Calculated properties

Q: What does PBEsol give for the (110) facet of ordered Hf0.5Zr0.5Ag (P4mm, #99) (thickness t = 7.3 Å)?
A: The electronic DOS in a window of about ±0.2 eV centered on the Fermi energy is 0.868 states/eV per atom.

Task: estimate the r²SCAN+rVV10 result for TiTaSe4 (P-1).
Answer: unit cell dimension a 3.521 Å, lattice parameter b 6.111 Å, length of lattice vector c 7.124 Å, density 6.786 g cm⁻³, mean nearest-neighbor separation 2.567 Å and average nearest-neighbor distance around Ti (CN = 6) 2.565 Å

Task: estimate the HSEsol result for Cd1 Hg1 Mg1 Te3 (Cm, #8).
Answer: computed Eg^dir 1.360 eV

Q: What does PBEsol give for the (100) surface of ThNCl (P4/nmm) (12.1 Å film)?
A: The surface energy per unit area is 0.98 J m⁻².

Q: What does r2SCAN give for the (110) facet of Ag4 Hf1 Zn5 (P4/mmm, #123) (thickness t = 8.7 Å)?
A: The work function Φ is 4.39 eV.

Task: estimate the HISS+SOC result for the (001) surface of TaNb2 (I4/mmm) (19.7 Å film).
Answer: work function Φ 3.63 eV

Task: estimate the HSE06 result for the (110) facet of Mo2 Ta3 (I4/mmm, #139) (thickness t = 4.5 Å) (remark: doubtful: it includes the strain energy of another functional's geometry).
Answer: surface energy per unit area 2.89 J m⁻²

Task: estimate the r2SCAN result for the (110) facet of Cu1 Ni4 Pt5 (P4/mmm, #123) (thickness t = 3.8 Å).
Answer: magnetic moment 0.61 μ_B/atom

Q: What does PBEsol give for the (11-20) surface of Ti3VC2P2 (P3m1) (7.8 Å film)?
A: The electronic DOS in a window of about ±0.2 eV centered on the Fermi energy is 0.460 states/eV per atom.

Task: estimate the HSE06 result for the (11-20) facet of Cu1 Ga1 La1 Pd1 (R3m, #160) (thickness t = 4.3 Å).
Answer: electronic DOS in a window of about ±0.2 eV centered on the Fermi energy 0.646 states/eV per atom

Task: estimate the PBEsol result for Ba1 Cu2 Ni1 (R3m, #160).
Answer: electronic DOS in a window of about ±0.2 eV centered on the Fermi energy 0.559 states/eV per atom, average band velocity magnitude at EF 4.751 10⁵ m/s, Hill-averaged shear modulus GH 24.88 GPa, E_VRH 66.19 GPa, elastic stiffness coefficient c11 150.3 GPa and elastic stiffness coefficient c12 56.44 GPa

When AgCl (Fm-3m) is measured, the ionisation energy is 6 eV (photoemission threshold).
Q: What does WC give for the (11-20) facet of silver(I) chloride (R3m, #160) (thickness t = 8.4 Å)?
A: The ionization potential (IP) is 6.55 eV.

Q: What does WC give for the (010) surface of GaAl4P4As (Cm) (7.8 Å film)?
A: The ionization potential (IP) is 5.45 eV.

Q: What does r²SCAN+D3(BJ)+SOC give for the (110) facet of Ag1 Hf2 Nb1 (P4/mmm, #123) (thickness t = 9.5 Å)?
A: The work function Φ is 4.21 eV.

Q: What does PBEsol give for substitutional Zr on the Ti site (Zr_Ti) in ordered Hf0.75Ti0.25C (C2/m, #12) (1 out of 6)?
A: The electronic DOS in a window of about ±0.4 eV centered on the Fermi energy is 0.156 states/eV per atom.

Task: estimate the rVV10 result for a 2D form of Bi1 I2 O2 Y1 (P4mm, #99) (3-layer) (remark: doubtful).
Answer: E_vac − E_CBM 4.96 eV